- tetragonal LiSr2PO (space group P4/mmm, tetragonal): r2SCAN hole mass (harmonic mean over directions) 0.222 m_e
- YScSb2O8 (space group I-4m2): mBJ (remark: doubtful) hole mass (harmonic mean over directions) 2.109 m_e
- monoclinic ordered BeZnTe0.5Se1.5 (space group Pm, monoclinic): PBEsol hole mass (harmonic mean over directions) 0.324 m_e, shear modulus (Hill average) 35.62 GPa, Young's modulus (Hill average) 90.56 GPa, highest zone-centre vibration of the computed cell 501.3 cm⁻¹, energy of mixing from BeZnTe2 and BeZnSe2 in the Pmc21 structure 31.17 meV/atom, Poisson's ratio (Hill average) 0.271
- tetragonal ordered CdS0.25Te0.75 (space group I-42m, tetragonal): HSEsol+SOC hole mass (harmonic mean over directions) 0.205 m_e
- tetragonal CsRbGeBr3Cl (space group I4mm, tetragonal): HISS hole mass (harmonic mean over directions) 0.179 m_e, highest zone-centre vibration of the computed cell 166.2 cm⁻¹
- tetragonal ScTaO4 (space group I-4m2, tetragonal): LDA hole mass (harmonic mean over directions) 1.678 m_e, shear modulus (Hill average) 56.48 GPa, Young's modulus (Hill average) 154.0 GPa, elastic constant C11 428.0 GPa, elastic constant C12 107.1 GPa
- Zr4S7Te (space group R3m): BLYP hole mass (harmonic mean over directions) 0.665 m_e
- orthorhombic SrCa2SSe2 (space group Immm, orthorhombic): r²SCAN+D3(BJ) hole mass (harmonic mean over directions) 0.506 m_e
- rhombohedral FrRb2Ag3Bi2 (space group R-3m, rhombohedral): MS2 hole mass (harmonic mean over directions) 0.518 m_e
- monoclinic AgScSO5 (space group C2/c, monoclinic): PBEsol hole mass (harmonic mean over directions) 3.106 m_e
- CaAl2S4 (space group I422): revTPSS (remark: doubtful) hole mass (harmonic mean over directions) 1.115 m_e
- monoclinic MgLa2HfO6 (space group C2/m, monoclinic): MS1 (remark: doubtful) hole mass (harmonic mean over directions) 2.064 m_e
- NaAgSe (space group Cmme): PBEsol hole mass (harmonic mean over directions) 1.016 m_e
- CdPSeTe2 (space group C2/m): r²SCAN+D4 hole mass (harmonic mean over directions) 0.589 m_e
- Al2SiS (space group I-42d): PBEsol hole mass (harmonic mean over directions) 0.582 m_e, shear modulus (Hill average) 33.14 GPa, Young's modulus (Hill average) 85.69 GPa, elastic constant C11 95.56 GPa, elastic constant C12 58.32 GPa
- tetragonal Rb2ZnGeTe4 (space group I-42m, tetragonal): LDA (remark: doubtful: the gap is so narrow that the bands may be inverted) hole mass (harmonic mean over directions) 0.621 m_e